{"compound": "rhombohedral RbNa2PuF6", "space_group": "R3, #146", "method": "r²SCAN+U", "Pu local moment [μB]": 4.37}
{"compound": "trigonal SrLa2Co", "space_group": "P-3m1, #164", "method": "DFT-r2SCAN", "Sr local moment [μB]": 0.06, "Co local moment [μB]": 0.07}
{"compound": "trigonal AgMgRuF6", "space_group": "P-31c, #163", "method": "DFT-r2SCAN", "Ru local moment [μB]": 0.66}
{"compound": "SrCuMg30O32", "space_group": "P4/mmm", "method": "r²SCAN+U", "Cu local moment [μB]": 0.71}